Formula  System  Theory  Remark  ⁶⁹Ga principal hyperfine coupling constant (smallest in magnitude) [MHz]  ⁶⁹Ga principal hyperfine coupling constant (second largest in magnitude) [MHz]  Principal value of A(⁶⁹Ga) with the greatest magnitude [MHz]
hexagonal gallium nitride  (Mn(Ga)–S(N)) defect complex, charge 0, spin 5/2, about Cs symmetry, nucleus: Ga with 3 N at 1.91 to 1.92 Å and 1 S at 2.23 Å, 3.72 Å from the atom with the most spin, mean of 2 alike  HSE  the isotropic part lacks core polarization  2.75  3.16  4.46